Computed values

compound & symmetry & method & result \\
\hline
LiHgPu2O8 & Cmmm & r2SCAN shifted to the HSE06 gap & n (E ∥ a, λ = 589 nm) 2.47; refractive index for 589 nm light polarised parallel to the b-axis 2.66; c-axis refractive index at 589 nm 3.00 \\
C5H5O2N3 & P2_1/m, No. 11 & r2SCAN+rVV10 shifted to the HSE06 gap & refractive index at 589 nm nearly parallel to a* 1.54; refractive index at 589 nm at 6° to the c axis 1.73; refractive index for 589 nm light polarised parallel to the b-axis 1.91 \\